First-principles data

With HSE, we obtain for CsRbGeCl4 in I4mm a computed min. direct gap of 2.15 eV and a computed band gap with SOC of 2.10 eV.

Calculations on monoclinic Na₂CaHgF₈ in P2/m, No. 10 with HSE yield a computed min. direct gap of 0.98 eV and a computed band gap with SOC of 0.94 eV.